Calculated properties

| Crystal | Case | Functional | Remark | ¹¹⁵In quadrupolar coupling constant C_Q [MHz] | EFG tensor asymmetry |
|---|---|---|---|---|---|
| InGaZnO4 (amorphous) | In atom (bonded to 6 O; 3.82 Å from the defect) at an O vacancy (charge 0; the missing O was bonded to 1 In and 2 Ga; nearest metals Ga at 1.6 Å, Ga at 1.8 Å, In at 2.3 Å, Zn at 2.9 Å and Zn at 3.0 Å) | DFT-r2SCAN | such values missed their lab check, which had only other elements; a learned potential made the glass | 169 | 0.70 |